Mg14InSn (P4/mmm, No. 123) was studied in r2SCAN meta-GGA, where its volume-normalized absorption cross section of a small nanosphere in water (400–700 nm) equals 6.7 μm²/μm³ and its volume-normalized absorption cross section of a small nanosphere in water (700–1350 nm) equals 1.6 μm²/μm³.

Within r2SCAN meta-GGA, FeCoIr2Be2Si2 (P-4m2, No. 115) is found to have a volume per atom of 10.7 Å3/atom.

silicon ditelluride (SiTe2) (Ibam, No. 72) was studied in r²SCAN+rVV10, where its theoretical direct band gap deformation potential ∂E_g,dir/∂ln V equals 2.39 eV and its bulk modulus equals 11.9 GPa.

Sc6RhAl5 (Cmmm, No. 65) was studied in r2SCAN meta-GGA, where its Sc–Rh nearest-neighbor distance equals 2.83 Å and its Sc–Al nearest-neighbor distance equals 2.87 Å.

Within r2SCAN meta-GGA, Sr2Zn3Ge (Pmm2, No. 25) is found to have a VLT (10 nm film) of 43 %, an energy width ΔE of the hyperbolic window of 0.00 eV and an average interband dielectric loss factor ε″ over the 800–2500 nm band of 23.

Within r2SCAN meta-GGA, Yb4Cu2Sn5 (Pmmn) is found to have a per-atom electron population of the occupied Sn(5s) states of 1.3, a tin 5s band centre (filled states only, Fermi level at zero) of -7.37 eV, a per-atom electron population of the occupied Sn(5p) states of 2.9 and a tin 5p band centre (filled states only, Fermi level at zero) of -2.47 eV.

ScHfCoSi2 (C2/m) was studied in r2SCAN meta-GGA, where its 44 component of the elastic stiffness tensor in Voigt notation equals 107 GPa, its 55 component of the elastic stiffness tensor in Voigt notation equals 98.1 GPa, its 66 component of the elastic stiffness tensor in Voigt notation equals 107 GPa, its 15 component of the elastic stiffness tensor in Voigt notation equals 2.0 GPa, its 25 component of the elastic stiffness tensor in Voigt notation equals 7.2 GPa and its 35 component of the elastic stiffness tensor in Voigt notation equals 10.2 GPa.

Within r2SCAN meta-GGA, MgRhSn (F-43m) is found to have an interband ε_2 at 3 eV of 7.9 and an interband ε_2 at 5 eV of 4.3.